First-principles data

W₂SSe₃ in No. 8 by r²SCAN+D3(BJ) → total energy with respect to the Imm2-ordered phase -1.224 meV per atom